{"formula": "GaInAu", "sg": "F-43m, cubic", "case": "neutral Ga-on-Au antisite defect, cell size N_atoms = 24", "xc": "GGA-PBEsol", "average outward relaxation of the first-neighbor shell around the defect [Å]": 0.032, "largest displacement of a host atom [Å]": 0.060}